Calculated properties

[PET-OMat-S (machine-learned potential)] Be3MoN3 in Cmcm (remark: without LO-TO splitting): highest optical phonon frequency at Γ = 1119 cm⁻¹
[DFT (PBEsol)] BaMgBi2 in I4/mmm (remark: without LO-TO splitting): highest optical phonon frequency at Γ = 252 cm⁻¹
[DFT (PBEsol)] TiS2, 2D sheet (remark: without LO-TO splitting): highest optical phonon frequency at Γ = 389 cm⁻¹
[DFT (PBEsol)] NiPtPdCu in F-43m (remark: without LO-TO splitting): highest optical phonon frequency at Γ = 223 cm⁻¹